DFT results

| Formula | Space group | Case | Functional | Result |
|---|---|---|---|---|
| CdIn2SnP4(102) surface | I-42m, No. 121 | - | r²SCAN+rVV10 | ionisation energy 5.37 eV |
| Zn2AuGaTe4 | I-42m, No. 121 | temperature: 300 | Boltzmann equation in r²SCAN+rVV10 | directionally averaged lattice thermal conductivity κ_L at 300 K from the r2SCAN phonon BTE 1.62 W/mK; smallest eigenvalue of the κ_L tensor at 300 K (r2SCAN-BTE) 1.32 W/mK; κ_L,max/κ_L,min at 300 K (r2SCAN, BTE) 1.35; mean fractional phonon linewidth at T = 300 K from r²SCAN Boltzmann transport calculations 3.30 %; relative coherence contribution to the lattice thermal conductivity at 300 K (BTE, r2SCAN) 5.57 % |
| ordered CsHg0.75Zn0.25In0.5Ga0.5Te3 | C2/c, No. 15 | temperature: 300 | Boltzmann equation in r²SCAN | directionally averaged lattice thermal conductivity κ_L at 300 K from the r2SCAN phonon BTE 0.23 W/mK; smallest eigenvalue of the κ_L tensor at 300 K (r2SCAN-BTE) 0.16 W/mK; κ_L,max/κ_L,min at 300 K (r2SCAN, BTE) 1.69; average frequency-normalised phonon broadening at 300 K at the r2SCAN level 6.1 %; proportion of the phonon thermal conductivity due to interband tunnelling at 300 K in r2SCAN 49 % |
| Zr3NiAl2N | Fd-3m, No. 227 | - | r2SCAN | bulk modulus 162 GPa |
| Sc4Zr3NbN8 | I4/mmm | - | isotropic Eliashberg theory in r²SCAN | superconducting transition temperature from isotropic Eliashberg theory 3.1 K |
| Cd2Ni3O8 | C2/m, No. 12 | temperature: 300 | r²SCAN+U+rVV10 | lattice thermal conductivity along the c axis at 300 K (BTE, r2SCAN+U) 15.75 W/mK |
| BeAl2C2 | I-42d, No. 122 | - | GW (G0W0@r²SCAN) | computed band gap E_g 1.70 eV |
| HfSn2S4 | Pnma, No. 62 | - | r²SCAN+rVV10 | E_hull (compound itself excluded from the hull) 59 meV/atom; cohesive energy of the solid 4.73 eV atom⁻¹ |